First-principles data

According to r²SCAN-D4//PBE0-D3(BJ), the gas-phase reaction Zr(NMe2)3(NEt2) → ZrH(NMe2)3 + EtN=CHMe (remark: not checked against measurements) has a reaction enthalpy at 298 K of 172.1 kJ/mol.
According to ωB97M-V//ωB97X-D3(BJ), the capture of a free electron by vapor-phase Y(NH2)3 with dissociation to Y(NH2)2⁻ + NH2 (remark: not checked against measurements) has a thermochemical threshold energy at 0 K of 3.49 eV.
According to DD-PBE0, the N_O defect in a-In-Zn-O (In/Zn = 1/5) (O site originally coordinated by two Zn at 2.00 and 2.11 Å and two In at 2.15 and 2.21 Å) (remark: a learned potential made the glass; not checked against measurements, and a related check on crystals missed; one site in one model) has a reaction energy of filling the O vacancy (negative if favourable) (from ½N2, charge 0 when empty and -1 when filled, Fermi level at the conduction band minimum) of 0.83 eV and a reaction energy of filling the O vacancy (negative if favourable) (from ½N2, charge +2 when empty and -1 when filled, Fermi level at the conduction band minimum) of 0.59 eV.
At the ωB97X-D3(BJ) level, gaseous MnS2 (name: manganese disulfide) shows a harmonic wavenumber (mode 1 of 4 in ascending order) of 62 cm-1, a harmonic wavenumber (mode 2 of 4 in ascending order) of 63 cm-1, a harmonic wavenumber (mode 3 of 4 in ascending order) of 307 cm-1 and a harmonic wavenumber (mode 4 of 4 in ascending order) of 462 cm-1.
According to optB88-vdW//rev-vdW-DF2, the formation of SiCl* and Cl* from adsorbed SiCl2 on (010)-oriented ScSi with Sc/Si surface termination (Miller indices for c < a < b) (remark: the same calculation in rev-vdW-DF2 missed its lab check; the barrier may be far too high, as the path may not begin at the reactant's lowest pose; only an estimate, as no saddle converged) has an activation barrier from the adsorbed reactant of 0.65 eV and an energy of the transition state relative to the gas-phase reactant of -2.64 eV.
According to LAK on r²SCAN geometries, a Ga atom (bonded to 4 O; 2.87 Å from the defect) at interstitial H (charge +1; as a hydroxyl; nearest metals Ga at 2.4 Å, In at 2.5 Å, Zn at 2.8 Å, Ga at 2.9 Å and In at 3.4 Å) in amorphous indium gallium zinc oxide with an atomic ratio of In:Ga:Zn = 2:2:1 (remark: such values missed their lab check; a learned potential made the glass) has a quadrupole coupling C_Q of ⁷¹Ga of 21.6 MHz.
At the PBE0-D3(BJ)//ωB97X-D3(BJ) level, the gas-phase ligand exchange Rh(acac)3 + BH3 → RhH(acac)2 + BH2OC(CH3)(CHC(CH3)(O)) (acac: acetylacetonate) (remark: not checked against measurements) shows a transition-state enthalpy at 298 K (relative to the separated reactants, singlet path, step 2 of 2) of -23.6 kJ/mol.
According to LAK, TiRuGe (space group Ima2) (r2SCAN structure, axes c < a < b) has a product ρλ of resistivity and mean free path (constant mean free path, along a) of 25.0 ×10⁻¹⁶ Ω m², a product ρλ of resistivity and mean free path (constant mean free path, along b) of 88.0 ×10⁻¹⁶ Ω m², a product ρλ of resistivity and mean free path (constant mean free path, along c) of 60.1 ×10⁻¹⁶ Ω m² and a product ρλ of resistivity and mean free path (constant mean free path, from the conductivity's mean over directions) of 44.2 ×10⁻¹⁶ Ω m².
According to LAK on r²SCAN geometries, an In atom (bonded to 6 O; 3.94 Å from the defect) at an O vacancy (charge +2; the missing O was bonded to 1 In, 1 Ga and 2 Zn; nearest metals In at 2.2 Å, Ga at 2.4 Å, Zn at 2.4 Å, Zn at 2.5 Å and In at 3.6 Å) in melt-quenched amorphous InGaZnO4 (quench rate 270 K/ps) (remark: such values missed their lab check, which had only other elements; a learned potential made the glass) has a quadrupole coupling C_Q of ¹¹⁵In of 255 MHz.
At the PBE0-D3(BJ)/SMD//B3LYP-D4 with 12 explicit outer waters level, the aqueous half-reaction [Ce(H2O)9]⁴⁺ + e⁻ ⇌ [Ce(H2O)8]³⁺ + H2O (remark: the method's mean absolute error on like measurements is 0.19 V) shows a standard reduction potential vs SHE of 2.32 V.
According to r²SCAN+rVV10, Pca2₁ Hf0.5Zr0.5O2 with 18.8% Ce on the cation sites (cell and ions relaxed to zero stress, single Hf13Zr13Ce6O64 SQS cell) has a mean Born effective charge of Ce of 5.54 e, a mean Born effective charge of Hf of 5.34 e, a mean Born effective charge of Zr of 5.42 e and a mean Born effective charge of O of -2.70 e.
At the hybrid DFT (HSE06) level, a Si-site vacancy (V(Si)) in quartz (SiO2) (space group No. 154) (spin-polarized, total moment 0 μB at charge state -2 and 1 μB at charge state -3) (remark: a lower electronic state was found; an unsure charge correction; one vibration describes it poorly; from an extrapolated curve; such barriers missed their lab check, and real ones can be far lower) shows a Marcus capture barrier (electron capture at charge -2) of 0.12 eV.
At the HISS level, N on Ge's site next to Si on Ge's site in diamond-cubic Ge (space group Fd-3m) (net spin 0 μB at charge +1 and 1 μB at charge 0) (remark: such values missed their lab check) shows a vertical emission energy if radiative (electron capture at charge +1) of 0.51 eV and a vertical photoionization energy (hole release from charge +1) of 0.55 eV.
At the RPBE//rev-vdW-DF2 level, the reaction Ir(C2H4)2(acac)* + H* → Ir(C2H4)2* + Hacac* on Ir(111) (Hacac: acetylacetone (enol), acac: acetylacetonate) (remark: only an estimate, as no saddle converged) shows an activation barrier from the separately adsorbed reactants of 0.12 eV.
According to HSE06 + transition-state theory with r²SCAN prefactors, an O vacancy holding two H in amorphous In-Zn oxide (In:Zn = 1:2) (mean over sites) (remark: a learned potential made the glass; not checked against measurements; a larger cell would probably lower r2SCAN's barrier at some sites) has a log10 of the lowest-barrier hop's rate per second (charge 0, from two H on metals to H2, at 100 °C) of -2.2, a log10 of the lowest-barrier hop's rate per second (charge 0, from two H on metals to H2, at 250 °C) of 2.2 and a log10 of the lowest-barrier hop's rate per second (charge 0, from two H on metals to H2, at 400 °C) of 4.7.
At the r²SCAN+rVV10 level, SiMe4 adsorbed on bare α-Al2O3(0001) (molecularly adsorbed at 0.73 per nm²) shows a shortest bond from adsorbate C to surface Al of 2.38 Å and a largest change in Si-C bond length on adsorption of 0.026 Å.
At the LAK + Boltzmann transport with a constant relaxation time level, YAgPb (space group P-62m) (r2SCAN structure) (remark: the same calculation in r2SCAN missed its lab check on Hall coefficients for a constant mean free path; so anisotropic that a polycrystal's value can lie far from the mean) shows an ordinary weak-field Hall coefficient at 295 K (negative if electron-like) (field along a) of -50.8 ×10⁻¹⁰ m³/C, an ordinary weak-field Hall coefficient at 295 K (negative if electron-like) (field along c) of 196 ×10⁻¹⁰ m³/C and an ordinary weak-field Hall coefficient at 295 K (negative if electron-like) (averaged over directions) of 31.5 ×10⁻¹⁰ m³/C.
According to DFT (r2SCAN), Se at a substitutional site neighboring an interstitial F atom (Se(Si)–F(i)) in diamond cubic Si (charge +1, C1 symmetry, atom: the defect's F, with 1 Si as neighbours) has a single-atom (Einstein) wavenumber (stiffest axis, with all other atoms held) of 667 cm-1, a single-atom (Einstein) wavenumber (middle axis, with all other atoms held) of 129 cm-1 and a single-atom (Einstein) wavenumber (softest axis, with all other atoms held) of 102 cm-1.
At the DFT (r2SCAN) level, interstitial B in 4H-SiC (space group P63mc) (in its lowest form at each charge) (remark: not checked against measurements) shows a lowest principal value of the elastic dipole (positive if it expands the crystal) (charge +1, Fermi level at the valence band top) of 1.5 eV, a middle principal value of the elastic dipole (positive if it expands the crystal) (charge +1, Fermi level at the valence band top) of 1.5 eV and a highest principal value of the elastic dipole (positive if it expands the crystal) (charge +1, Fermi level at the valence band top) of 9.3 eV.
According to transition-state theory on HSE06-D3(BJ)//r²SCAN+rVV10, the reaction [C6H5S]* + Hf(NMe2)4 → NMe2* + [C6H5S]Hf(NMe2)3 (Hf(NMe2)4 = tetrakis(dimethylamido)hafnium) at a full inhibitor layer of benzenethiol (bound by PhSH + OH* → C6H5S* + H2O; 4.2 per nm²), less one molecule per cell, on amorphous HfO2 surface bearing 6.7 OH groups per nm² (1.19 nm² slab cell, gas phase at 10 Pa) (remark: not checked against measurements; from a constrained structure, not a true saddle; one patch of a glass that a learned potential made; the separated products may be too high; the true top may be higher; with estimated vibrations) has a log10 of the net rate per site in s⁻¹, ignoring competing reactions (150 °C) of 0.9, a log10 of the net rate per site in s⁻¹, ignoring competing reactions (250 °C) of -0.4 and a log10 of the net rate per site in s⁻¹, ignoring competing reactions (350 °C) of -1.3.
At the r²SCAN+rVV10 level, wurtzite Ga0.75Sc0.25N containing 16.7 at.% gadolinium relative to total cations (cell and ions relaxed to zero stress, single Ga28Sc12Gd8N48 SQS cell) shows an effective coordination number of N of 3.7 and a mean bond length of N of 2.019 Å.
At the ωB97X-D3(BJ) level, the silylation channel of the gas-phase MoF6 + Si2H6 reaction leading to Mo(SiH3)F5 + SiH3F shows an activation entropy at 298 K and 1 bar (from separated reactants, singlet path) of -166.4 J/(mol K) and a zero-point contribution to the activation enthalpy (from separated reactants, singlet path) of 11.8 kJ/mol.
At the HSE06 (partly with r²SCAN force constants) + T-matrix and Boltzmann transport level, Ge substituting for Ga (Ge(Ga)) in β-Ga2O3 (tetrahedrally coordinated Ga site, charge state +1, free-carrier scattering neglected, defect concentration 1 × 10²⁰ cm⁻³) (remark: the same calculation in r2SCAN missed its lab check on dopants that give free carriers; the defect's scattering is probably a little low; the longest shear waves are probably too slow) shows a mean phonon-defect scattering rate (1 THz) of 0.029 ns⁻¹.
At the transition-state theory on ωB97M-V//r²SCAN+rVV10 level, the reaction NH2* + OctPO3H2 → C8H18O3P* + NH3 (OctPO3H2 = octylphosphonic acid) on amorphous Si3N4 with 4.3 NH2 and 4.3 NH per nm² (2.33 nm² cell, gas at 10 Pa) (remark: r2SCAN+rVV10 missed its lab check on sticking probabilities; its edge-sharing tetrahedra may be unusually reactive; one patch of a glass that a learned potential made; other bonds change too; the slab has a lower form; with estimated vibrations) shows a log10 of the reverse rate constant in s⁻¹ (250 °C) of 4.1.